Simulation summary

NaSnCl3 (space group Cm) by PBEsol -> polycrystalline shear modulus in the Voigt-Reuss-Hill approximation 6.64 GPa, Hill-averaged Young's modulus 17.39 GPa, polycrystalline Poisson's ratio ν (Hill average) 0.309, vL (polycrystal) 2.906 km/s, polycrystalline shear wave velocity 1.528 km/s
rocksalt CdO, +1.6% biaxial strain parallel to (001) by optB88-vdW -> calculated electronic band gap 0.00 eV; vs observed: unstrained CdO (rock-salt, Fm-3m): band gap 0.8 eV (298 K, indirect)
Al₂ScYN₄ (space group I4̄m2) by r2SCAN -> E_f -1.54 eV per atom
Ga₂Cu₂YBa (space group P3̄m1) by r2SCAN -> electronic density of states near the Fermi level (within about 0.2 eV) 0.615 states/eV per atom
BiCu₂AgSe₄ (space group I4̄2m) by r2SCAN+D4 -> E_f -0.17 eV per atom
Bi₂FeTb₆ (space group P6̄2m) by PBEsol+DMFT -> largest screened d-shell local moment in the paramagnetic phase 0.492 Bohr magnetons, instantaneous d-shell moment (maximum over sites) 1.924 Bohr magnetons, effective mass enhancement 1.113
TiZr₂S₃Se₃ (space group R3), -1% [112̄0] uniaxial strain by PET-MAD-S 1.6+D3(BJ) (machine-learned potential) -> atomic volume 22.7 Å3/atom
CrTi3C2N2 (space group P3m1) by r2SCAN -> atomic volume 9.7 Å3/atom
SnNi3S4 (space group P-43m) by PET-OMat-S (machine-learned potential) -> atomic volume 17.6 Å3/atom
ordered Cd₀.₂₅Hg₀.₇₅Se (space group R3m) by Stillinger-Weber (force field) -> bulk modulus B0 52 GPa
La2AgAs2O (space group C2/m) by B3PW91 -> calculated electronic band gap 0.83 eV
HfInNaF₆ (space group P312) by optB86b-vdW -> calculated lowest direct bandgap 4.238 eV
Cu₂Ag₂Pd₃ (space group C2/m) by r2SCAN -> elastic-constant Debye temperature TD 271.1 K
Ba2AgCd4Al3 (space group P-4m2) by HSE06 -> E_f -0.22 eV per atom
ZrSeTe (space group I2₁2₁2₁) by optB86b-vdW -> calculated lowest direct bandgap 1.490 eV
Hg₂ZnMgTe₄ (space group I4̄2m) by HSE06 -> calculated lowest direct bandgap 1.142 eV
TaAgI₆ (space group C2/m) by r2SCAN+D3(BJ) -> E_f -0.68 eV per atom
Cd2Zn4S2TeSe3 (space group Cm), +2% uniaxial strain along [001], other dimensions held by Stillinger-Weber (force field) -> E_strained − E_unstrained 3.571 meV/atom, stress along the uniaxial loading direction (positive for tension) 2.304 GPa
K2CdCl4 (space group C2/m) by PBEsol -> bulk modulus B0 17 GPa
C₆H₄F₈N₂O₆ (space group P1̄), -1.5% strain along [100], no Poisson relaxation by HSE06+BSE -> binding energy of the lowest Q = 0 exciton 5.238 eV, EX (lowest bright state) 3.885 eV
Al₄CuIr₅ (space group P4/mmm), -1.5% biaxial strain parallel to (001) by PBEsol -> atomic volume 13.1 Å3/atom
MnScCsI₆ (space group P312) by PBEsol+DMFT -> largest screened d-shell local moment in the paramagnetic phase 4.844 Bohr magnetons, instantaneous d-shell moment (maximum over sites) 4.860 Bohr magnetons
AgScS₂ (space group P3m1) by DD-RSH-CAM+SOC -> calculated lowest direct bandgap 3.383 eV
H₂TeNF₅ (space group P2₁) by LDA -> E_f -1.50 eV per atom